Simulation summary

compound	space group	case	method	remark	result	measured
beta-HgS	-	-	CHGNet 0.3.0 (machine-learned potential)	-	arithmetic mean of the Voigt and Reuss shear moduli 13.89 GPa; VRH Young's modulus 38.66 GPa; elastic stiffness constant C11 73.37 GPa; elastic stiffness constant C12 52.24 GPa; elastic stiffness constant C44 16.69 GPa; Poisson's ratio from the Hill-averaged bulk and shear moduli 0.391	C11 = 81.3 GPa (β, 300 K), C12 = 62.2 GPa (cubic), C44 = 26.4 GPa (β, 300 K)
Al2 Co1 Ni3	Cm, monoclinic	-	EAM (force field)	doubtful: it relaxed to a cell whose proportions differ from the given one's by over 8%	arithmetic mean of the Voigt and Reuss shear moduli 35.10 GPa; VRH Young's modulus 92.31 GPa; Poisson's ratio from the Hill-averaged bulk and shear moduli 0.315; speed of sound (longitudinal, polycrystalline) 4.522 km s⁻¹; vt (polycrystal) 2.350 km s⁻¹; Debye temperature from elastic constants 336.6 K	-
OsRuAl4	P21/c	2 + 2 superlattice	PET-MAD-S 1.6 (machine-learned potential)	-	arithmetic mean of the Voigt and Reuss shear moduli 102.5 GPa; VRH Young's modulus 255.4 GPa; Poisson's ratio from the Hill-averaged bulk and shear moduli 0.245; speed of sound (longitudinal, polycrystalline) 6.188 km s⁻¹; vt (polycrystal) 3.594 km s⁻¹; Debye temperature from elastic constants 493.6 K	-
Bi1 Sb1 Te2 U2	P2_1/m, monoclinic	2 + 2 superlattice	MACE-MPA-0 (machine-learned potential)	-	arithmetic mean of the Voigt and Reuss shear moduli 32.37 GPa; VRH Young's modulus 82.18 GPa; Poisson's ratio from the Hill-averaged bulk and shear moduli 0.270; speed of sound (longitudinal, polycrystalline) 3.182 km s⁻¹; vt (polycrystal) 1.787 km s⁻¹; Debye temperature from elastic constants 192.7 K	-
Al1 Ga1 Ta6	C2/m, monoclinic	2 + 2 superlattice	PET-OMAD-S (machine-learned potential)	-	arithmetic mean of the Voigt and Reuss shear moduli 70.28 GPa; VRH Young's modulus 186.1 GPa; Poisson's ratio from the Hill-averaged bulk and shear moduli 0.324; speed of sound (longitudinal, polycrystalline) 4.318 km s⁻¹; vt (polycrystal) 2.204 km s⁻¹; Debye temperature from elastic constants 286.1 K	-
Hf3 Nb3 Sn2	R32, rhombohedral	1 + 1 superlattice	PET-OMat-S (machine-learned potential)	-	arithmetic mean of the Voigt and Reuss shear moduli 34.02 GPa; VRH Young's modulus 93.49 GPa; maximum zone-centre phonon frequency ω_max of the modelled cell 217.6 cm-1; Poisson's ratio from the Hill-averaged bulk and shear moduli 0.374; speed of sound (longitudinal, polycrystalline) 3.966 km s⁻¹; vt (polycrystal) 1.780 km s⁻¹	-
Co1 Ir1 W2	P4/mmm, tetragonal	-	PET-OMat-S (machine-learned potential)	-	arithmetic mean of the Voigt and Reuss shear moduli 138.6 GPa; VRH Young's modulus 358.8 GPa; elastic stiffness constant C11 380.6 GPa; elastic stiffness constant C12 270.0 GPa; elastic stiffness constant C13 208.9 GPa; elastic stiffness constant C33 482.4 GPa	-
Co4 Ni6 Pd1 Pt1	P3m1, trigonal	1 + 1 superlattice	PET-OMat-S (machine-learned potential)	-	arithmetic mean of the Voigt and Reuss shear moduli 92.60 GPa; VRH Young's modulus 239.0 GPa; elastic stiffness constant C11 349.2 GPa; elastic stiffness constant C12 134.5 GPa; elastic stiffness constant C13 98.33 GPa; elastic stiffness constant C33 350.3 GPa	-
ScSeF	P4/nmm	-	PET-MAD-S 1.6 (machine-learned potential)	-	arithmetic mean of the Voigt and Reuss shear moduli 44.71 GPa; VRH Young's modulus 117.4 GPa; elastic stiffness constant C11 157.9 GPa; elastic stiffness constant C12 99.43 GPa; elastic stiffness constant C13 70.40 GPa; elastic stiffness constant C33 148.9 GPa	-
Ag1 Au1 Cu1 I4	I-4, tetragonal	-	MACE-MPA-0 (machine-learned potential)	-	arithmetic mean of the Voigt and Reuss shear moduli 4.78 GPa; VRH Young's modulus 12.62 GPa; elastic stiffness constant C11 15.96 GPa; elastic stiffness constant C12 11.37 GPa; elastic stiffness constant C13 9.13 GPa; elastic stiffness constant C33 14.14 GPa	-
Ti4SnSb	P-3m1	2 + 2 superlattice	SevenNet-0 (machine-learned potential)	-	arithmetic mean of the Voigt and Reuss shear moduli 18.49 GPa; VRH Young's modulus 52.52 GPa; Poisson's ratio from the Hill-averaged bulk and shear moduli 0.420; speed of sound (longitudinal, polycrystalline) 4.558 km s⁻¹; vt (polycrystal) 1.691 km s⁻¹; Debye temperature from elastic constants 216.1 K	-
S2 Se2 V1 Zn2	C2, monoclinic	1 + 1 superlattice	SevenNet-l3i5 (machine-learned potential)	-	arithmetic mean of the Voigt and Reuss shear moduli 18.09 GPa; VRH Young's modulus 46.50 GPa; maximum zone-centre phonon frequency ω_max of the modelled cell 363.5 cm-1; Poisson's ratio from the Hill-averaged bulk and shear moduli 0.286; speed of sound (longitudinal, polycrystalline) 3.821 km s⁻¹; vt (polycrystal) 2.093 km s⁻¹	-